unhydroxylated α-quartz SiO2(0001) terminated by siloxane bridges, one impact of a neutral 50 eV Ar atom, perpendicular impact on a slab at 0 K, lateral offsets of 1.66 Å from an uppermost O and 1.59 Å from O lying 0.2 Å below the top, depth positive below the highest host atom / r2SCAN molecular dynamics (remark: one trajectory, not a mean) / projectile depth position (t = 0.8 fs): -2.87 Å / projectile depth position (t = 5 fs): -2.22 Å / projectile depth position (t = 9.2 fs): -1.57 Å / projectile depth position (t = 13.5 fs): -0.92 Å / projectile depth position (t = 18.2 fs): -0.28 Å / projectile depth position (t = 23.3 fs): 0.36 Å
germanium, divacancy (VGe–VGe), lowest-energy structure taken separately for each charge / DFT-HSE06 (remark: the spin is unsure) / V_rel (q = -2, EF = VBM): -28.7 Å^3 / trace of the relaxation volume tensor for q = -2, EF at the CBM: -45.0 Å^3 / slope of defect formation energy vs. (001) biaxial tensile strain, charge state -2, Fermi level at VBM: 169 meV/% / rate of change of the formation energy with uniaxial-stress tensile strain along [110], q = -2, Fermi energy at the valence band edge, lowest value over orientations: 58 meV/% / formation energy change per unit tensile strain under [110] uniaxial stress, highest value over orientations, q = -2, EF at the valence band maximum: 108 meV/%
glassy Ga2O3, O atom (neighbours Ga at 1.87 Å (which has 4 O), Ga at 1.91 Å (4 O), Ga at 1.92 Å (3 O); 3.22 Å from the defect) at an O vacancy (charge 0; the missing O was bonded to 3 Ga; nearest metals Ga at 1.4 Å, Ga at 1.7 Å, Ga at 2.5 Å, Ga at 3.3 Å and Ga at 3.4 Å) / LAK with a full core hole on r2SCAN geometries (remark: such values missed their lab check; a learned potential made the glass) / O K-edge NEXAFS onset shift referenced to the same atom without the defect: -0.57 eV / shift of the intensity-weighted mean energy of the O K-edge absorption vs. the same atom with the defect absent: 0.02 eV
silicon, bismuth–tellurium complex (BiSi–TeSi), charge 0, spin 1/2, about C3v symmetry, nucleus: Si with 4 Si at 2.35 to 2.36 Å, 3.87 Å from the atom with the most spin, mean of 3 alike / r2SCAN on HSE06 geometries (remark: probably depends on the cell's size; the isotropic part lacks core polarization) / isotropic HFCC of ²⁹Si: -7.12 MHz / anisotropic ²⁹Si hyperfine constant b (A∥ = a + 2b): -0.94 MHz
m-hafnium oxide, silver incorporated on the hafnium sublattice (AgHf), charge 0, spin 1/2, about C1 symmetry, nucleus: Hf with 7 O at 2.07 to 2.16 Å, 2.07 Å from the atom with the most spin / PBEsol on HSE06 geometries / site spin magnetisation (Voronoi-cell integration): -0.014 electrons
alpha-Al2O3 (space group R-3c), C on O's site next to Si on Al's site, charge +2, spin 1/2, about C1 symmetry, nucleus: C with 1 O at 1.53 Å, 1 Si at 1.87 Å and 2 Al at 2.07 to 2.09 Å, part of the defect and with the most spin / r2SCAN on HSE06 geometries / site spin magnetisation (Voronoi-cell integration): 0.685 electrons
pristine (10-10) surface of wurtzite ZnO, ordered monolayer of the sulfonic acid C4H10O3S (R-SO3H → RSO3* + H*, R = butyl, H* on a surface anion), Γ = 3.98 molecules nm⁻², 2/cell / rev-vdW-DF2 (remark: this kind of calculation missed its lab check; such changes were mostly too negative) / work function shift relative to the uncoated surface, from the vacuum potential step in the absence of band bending: -0.64 eV
4H-silicon carbide, platinum incorporated on the silicon sublattice (PtSi), 4H polytype, charge -1, spin 3/2, on the hexagonal site of Si, about C3v symmetry, nucleus: Si with 4 C at 1.87 to 1.89 Å, 6.19 Å from the atom with the most spin, mean of 3 alike / r2SCAN on HSE06 geometries (remark: the isotropic part lacks core polarization) / isotropic HFCC of ²⁹Si: -2.63 MHz / anisotropic ²⁹Si hyperfine constant b (A∥ = a + 2b): -0.20 MHz